Calculated properties

We ran r2SCAN+rVV10 on tetragonal Sc₅CN₄ [I4/m, #87] and found that its density is 4.20 g/cm³, its energy above competing phases is 100 meV/atom, its cohesive energy is 6.63 eV/atom and its states at Fermi level is 0.28 per eV per atom.

We ran r2SCAN on hexagonal LaMg₂ZnP₃ [P6₃/mmc, #194] and found that its volume is 22.7 Å³ per atom.

When monoclinic Tl₂ZnCl₈ [C2/m, #12] is calculated with r2SCAN+rVV10, the formation energy is -1.05 eV per atom.

When orthorhombic Th₂AuZn₃ [Fmmm, #69] is calculated with r2SCAN, the net magnetic moment is 0.00 μB per atom.

We ran r2SCAN on orthorhombic NdNi₂Si [Cmcm, #63] and found that its adsorption energy of CO by r2SCAN is -2.06 eV and its adsorption energy of H less that of CO by r2SCAN is 1.42 eV.

When tetragonal Pt₂Sn [I4/mmm, #139] is calculated with r2SCAN, the density is 14.61 g/cm³, the energy above competing phases is 58 meV/atom, the cohesive energy is 5.28 eV/atom and the states at Fermi level is 0.33 per eV per atom.

We ran r2SCAN on ZrTiGe [I4/mmm] and found that its volume is 18.3 Å³ per atom.

We ran r2SCAN on the (131) face of monoclinic Ho₃CO₂ [C2/c, #15] and found that its work function is 2.35 eV.